Computed values

compound  case  method  remark  favoured charge state with the Fermi level at the valence band edge of orthorhombic Hf0.5Zr0.5O2 [e]  favored charge state at E_F = E_C of orthorhombic Hf0.5Zr0.5O2 [e]
interstitial H near the interface of orthorhombic Hf0.5Zr0.5O2(100) on amorphous Al2O3  6.4 Å into the orthorhombic Hf0.5Zr0.5O2 from interface 1, bonded to 1 O at charge +1, bonded to 1 Hf + 2 Zr at charge -1  hybrid DFT (HSE06)  one site in one model; shallow levels aren't counted  1  -1